DFT results

Compound & Space group & Case & Functional & Remark & Result \\
\hline
molybdenum phosphide & P-6m2 & interstitial O (O(i)) diffusion, fastest diffusion direction, nearly isotropic, p(O2) = 1 bar, assuming a dilute solution and no compound formation & RPBE + harmonic transition-state theory on rescaled r2SCAN geometries and vibrations & not checked against measurements & log₁₀[Φ/(atoms m⁻¹ s⁻¹)] at 100 °C -21.2; log₁₀[Φ/(atoms m⁻¹ s⁻¹)] at 400 °C -3.6; log₁₀[Φ/(atoms m⁻¹ s⁻¹)] at 800 °C 4.6 \\
NiSi2 & Fm-3m & N migration by the interstitial mechanism, under 1 bar each of NH3 and H2, as if the solution stayed dilute and no compound formed & r2SCAN + harmonic transition-state theory & not checked against measurements & log₁₀[Φ/(atoms m⁻¹ s⁻¹)] at 100 °C -10.0; log₁₀[Φ/(atoms m⁻¹ s⁻¹)] at 400 °C 5.5; log₁₀[Φ/(atoms m⁻¹ s⁻¹)] at 800 °C 12.7 \\
molybdenum monocarbide & P-6m2 & interstitial F (F(i)) diffusion, kick-out path with F replacing lattice C, fastest axis [001], F2 pressure of 1 bar, dilute limit, compound formation neglected & r2SCAN+rVV10 + harmonic transition-state theory on rescaled r2SCAN geometries and vibrations & not checked against measurements & log₁₀[Φ/(atoms m⁻¹ s⁻¹)] at 100 °C -44.8; log₁₀[Φ/(atoms m⁻¹ s⁻¹)] at 400 °C -16.7; log₁₀[Φ/(atoms m⁻¹ s⁻¹)] at 800 °C -3.6 \\
tantalum hemicarbide & P-3m1 & interstitial F (F(i)) diffusion, 1 bar F2 atmosphere, fastest transport direction, lying in the (001) plane, ideal dilute solution assumed, compound formation excluded & PBEsol + harmonic transition-state theory on rescaled r2SCAN geometries and vibrations & not checked against measurements; one saddle of the network is mostly a move of host atoms, with an assumed prefactor; beyond the dilute limit, so only a formal value & log₁₀[Φ/(atoms m⁻¹ s⁻¹)] at 100 °C 5.8; log₁₀[Φ/(atoms m⁻¹ s⁻¹)] at 400 °C 11.1; log₁₀[Φ/(atoms m⁻¹ s⁻¹)] at 800 °C 13.6 \\
Re & P63/mmc & N migration by the interstitial mechanism, in the fastest direction, along [001], under 1 bar each of NH3 and H2, as if the solution stayed dilute and no compound formed & r2SCAN + harmonic transition-state theory & this method missed its lab check on diffusivities & log₁₀[Φ/(atoms m⁻¹ s⁻¹)] at 100 °C -13.8; log₁₀[Φ/(atoms m⁻¹ s⁻¹)] at 400 °C 3.4; log₁₀[Φ/(atoms m⁻¹ s⁻¹)] at 800 °C 11.6 \\
TiAlN2 (titanium aluminum nitride) & I41/amd & interstitial I (I(i)) diffusion, I replacing N at rest, the N atom expelled, fastest in-plane direction of (001), 1 bar HI + 1 bar H2, ideal dilute solution, no compound phase & PBEsol + harmonic transition-state theory on rescaled r2SCAN geometries and vibrations & not checked against measurements; the small cell strains the interstitial, raising its energy; the small cell strains the saddle, raising its energy; one saddle of the network is mostly a move of host atoms, with an assumed prefactor; a lower path may have been missed; reaching this path from the most stable site may cost more & log₁₀[Φ/(atoms m⁻¹ s⁻¹)] at 100 °C -221.4; log₁₀[Φ/(atoms m⁻¹ s⁻¹)] at 400 °C -115.6; log₁₀[Φ/(atoms m⁻¹ s⁻¹)] at 800 °C -66.3 \\
Ti2AlN (titanium aluminum nitride) & P63/mmc & interstitial C (C(i)) diffusion, C replacing N at rest, the N atom expelled, fastest in-plane direction of (001), 1 bar CH4 + 1 bar H2, ideal dilute solution, no compound phase & PBEsol + harmonic transition-state theory on rescaled r2SCAN geometries and vibrations & not checked against measurements; the lowest interstitial has a host atom off its site, which may take a high barrier to reach; in the undisturbed crystal it would dissolve less, bind to vacancies more strongly and perhaps move faster; reaching this path from the most stable site may cost more; beyond the dilute limit, so only a formal value & log₁₀[Φ/(atoms m⁻¹ s⁻¹)] at 800 °C 12.1 \\
NbC & Fm-3m & O migration by the interstitial mechanism, at rest O takes a site of C and pushes that atom out, under 1 bar each of H2O and H2, as if the solution stayed dilute and no compound formed & RPBE + harmonic transition-state theory on rescaled r2SCAN geometries and vibrations & not checked against measurements; the defect's cell may have distorted, which slightly raises its energy; reaching this path from the most stable site may cost more & log₁₀[Φ/(atoms m⁻¹ s⁻¹)] at 100 °C -52.6; log₁₀[Φ/(atoms m⁻¹ s⁻¹)] at 400 °C -20.1; log₁₀[Φ/(atoms m⁻¹ s⁻¹)] at 800 °C -4.8 \\
cobalt monosilicide & P213 & interstitial P (P(i)) diffusion, P_Si at rest (Si ejected), p(PH3) = p(H2) = 1 bar, infinite dilution, compound formation suppressed & PBEsol + harmonic transition-state theory on rescaled r2SCAN geometries and vibrations & not checked against measurements; one hop wasn't confirmed by a DFT saddle, so a barrier may be higher; reaching this path from the most stable site may cost more & log₁₀[Φ/(atoms m⁻¹ s⁻¹)] at 100 °C -60.5; log₁₀[Φ/(atoms m⁻¹ s⁻¹)] at 400 °C -23.3; log₁₀[Φ/(atoms m⁻¹ s⁻¹)] at 800 °C -6.0 \\
TiAl3 & I4/mmm & P migration by the interstitial mechanism, on the way P takes a site of Al and pushes that atom out, in the fastest direction, along [001], under 1 bar of P2, as if the solution stayed dilute and no compound formed & PBEsol + harmonic transition-state theory on rescaled r2SCAN geometries and vibrations & not checked against measurements & log₁₀[Φ/(atoms m⁻¹ s⁻¹)] at 100 °C -2.6; log₁₀[Φ/(atoms m⁻¹ s⁻¹)] at 400 °C 6.7; log₁₀[Φ/(atoms m⁻¹ s⁻¹)] at 800 °C 11.1 \\